{"formula": "SrZrO3", "sg": "C2/c", "xc": "r2SCAN+D3(BJ)", "formation energy [eV/atom]": -3.51, "experiment": "SrZrO3 (Pnma): formation enthalpy -1767.3 kJ/mol (298 K)"}
{"formula": "monoclinic Au2CuSn3", "sg": "C2/m", "xc": "r2SCAN+SOC", "remark": "doubtful: it includes the strain energy of another functional's geometry", "formation energy [eV/atom]": -0.10}